Computed values

trigonal ordered SnS<sub>0.8</sub>Se<sub>1.2</sub> (P3m1)
functional: rev-vdW-DF2
hole mass (harmonic mean over directions): 0.628 m_e